DFT results

## SiAsS in P-1
r²SCAN+rVV10 results
monolayer thickness t (top to bottom atomic plane): 2.78 Å
repeat distance per layer in the bulk: 5.43 Å
shortest interatomic distance between layers: 3.58 Å

## Ga4AlSb5 in R3m, H_i
hybrid DFT (HSE06) results
E(+/-) - E_VBM: 0.44 eV
E_CBM - E(+/-): 0.53 eV

## GeV2O4F2 in Pnma, (110) slab, O termination above V, from the bulk band edges
r²SCAN+U results
ionization potential (IP): 5.5 eV

## IGZO in P2/m, Zn_Ga–Si_Ga complex, ordered alloy
DFT (r2SCAN) results
E(+/0) - E_VBM: -0.07 eV

## K3NdV2O8 in P21/m, (10-1) slab, KO3 termination above KV, from the bulk band edges
hybrid DFT (HSE06) results
remark: 4f levels left out
E_vac − E_CBM: 1.4 eV

## SrAgSeF in P4/nmm, (102) slab, AgF termination above Se, from the bulk band edges
DFT (r2SCAN) results
E_vac − E_CBM: 3.0 eV

## K2SrCu(NO2)6 in Fmmm, (100) surface, ending in half a plane of K2O4 over N, from the bulk band edges
hybrid DFT (HSE06) results
ionization potential (IP): 6.3 eV

## La2Cu3Ga in Fmmm, (111) slab, CuGa termination above 2 La
DFT (r2SCAN) results
surface energy per unit area: 0.9 J/m²

## Ti2Pt2SnSi in Pm, V_Sn, Wyckoff position 1b at (0.37, 0.5, 0.62)
r²SCAN with HSE06 band edges results
remark: further charges may be stable
E(2+/+) - E_VBM: 0.30 eV
E_CBM - E(2+/+): 1.13 eV
E(+/0) - E_VBM: 0.61 eV
E_CBM - E(+/0): 0.82 eV
E(0/-) - E_VBM: 0.76 eV
E_CBM - E(0/-): 0.67 eV

## γ-silicon nitride, V_N, at the defect's most favorable μ limit
r²SCAN with HSE06 band edges results
defect formation energy at the valence band maximum (q = +3): -2.73 eV
defect formation energy at the valence band maximum (q = +2): -1.65 eV
defect formation energy at the valence band maximum (q = +1): -0.27 eV
defect formation energy at the valence band maximum (q = 0): 3.66 eV
defect formation energy at the valence band maximum (q = -1): 8.32 eV

## K2ThSeS2 in C2/m, Nb_Th
hybrid DFT (HSE06) results
E(2+/+) - E_VBM: 0.52 eV
E_CBM - E(2+/+): 3.14 eV
E(+/0) - E_VBM: 1.84 eV
E_CBM - E(+/0): 1.83 eV
E(0/-) - E_VBM: 2.56 eV
E_CBM - E(0/-): 1.10 eV

## Sr3GaN3 in P63/m, Sr vacancy
r²SCAN with HSE06 band edges results
remark: further charges may be stable
E(3+/2+) - E_VBM: 0.15 eV
E_CBM - E(3+/2+): 1.27 eV
E(2+/-) - E_VBM: 0.97 eV
E_CBM - E(2+/-): 0.45 eV
E(-/2-) - E_VBM: 1.03 eV
E_CBM - E(-/2-): 0.40 eV

## zircon-type scandium vanadate in I41/amd
DFT (r2SCAN) results
V–O nearest-neighbor distance: 1.70 Å
Sc–O nearest-neighbor distance: 2.13 Å

## Cu2ScGaO4 in P-3m1, O vacancy, site 2d at 1/3 2/3 0.42
r²SCAN with HSE06 band edges results
remark: further charges may be stable
E(2+/+) - E_VBM: 0.48 eV
E_CBM - E(2+/+): 2.04 eV
E(+/0) - E_VBM: 0.76 eV
E_CBM - E(+/0): 1.76 eV

## PZT 20/80 in Cmm2, Al_Zr
r²SCAN with HSE06 band edges results
remark: further charges may be stable
E(0/-) - E_VBM: 0.15 eV
E_CBM - E(0/-): 3.05 eV

## Ca2GaAlO5 in Ima2, Ca migration by the vacancy mechanism, charge: 2, path: the easiest
r²SCAN on a learned potential's paths results
E_m: 1.98 eV

## LiRuO2 in Pnnm, (301) slab, a half layer of LiRuO2 termination above LiRuO2
DFT (r2SCAN) results
mean in-plane tensile surface stress: -0.3 N/m

## cubic Y2O3 in Ia-3, Ge on Y's site next to Ge on Y's site
hybrid DFT (HSE06) results
remark: some electrons of Ge_Y–Ge_Y(-4) may be the host's own; the host may rearrange around Ge_Y–Ge_Y(-4)
metastable E(3-/4-) - E_VBM: 5.21 eV
metastable E_CBM - E(3-/4-): 0.45 eV

## CsSi(P2O7)F in P21, (001) slab, O termination above Cs, from the bulk band edges
DFT (r2SCAN) results
E_vac − E_CBM: 0.5 eV

## SrYF5 in C2/c, Y on Sr's site, in the growth that favours it most
r²SCAN with HSE06 band edges results
defect formation energy at the valence band maximum (q = +1): -6.81 eV
defect formation energy at the valence band maximum (q = 0): 1.43 eV
defect formation energy at the valence band maximum (q = -1): 10.13 eV
defect formation energy at the valence band maximum (q = -2): 19.16 eV
defect formation energy at the valence band maximum (q = -3): 28.78 eV

## ZrO2 in P21/c, F migration by the interstitial mechanism, monoclinic, charge -1
hybrid DFT (HSE06) results
remark: The lowest form's or the saddle's largest moves, in the smaller cell and then in HSE06, add up to over 0.8 Å, so HSE06's value is less sure
energy barrier for migration within the (1 0 0) plane: 1.28 eV

## Ti2Pd2AlSb in I-42d, Sn_Sb
hybrid DFT (HSE06) results
E(0/-) - E_VBM: 0.09 eV
E_CBM - E(0/-): 0.78 eV

## monoclinic hafnium oxide in P21/c, F_i–Ca_Hf complex
hybrid DFT (HSE06) results
remark: Ca_Hf–F_i can rearrange into a lower defect
metastable E(2-/3-) - E_VBM: 1.92 eV
metastable E_CBM - E(2-/3-): 3.77 eV

## Pd8Te in I4/mmm, neutral V_Pd, Wyckoff position 8h (0.33, 0.33, 0), in the Pd-rich limit
DFT (r2SCAN) results
unrelaxed defect formation energy: 0.81 eV
total moment difference (final − initial): 0.0 μ_B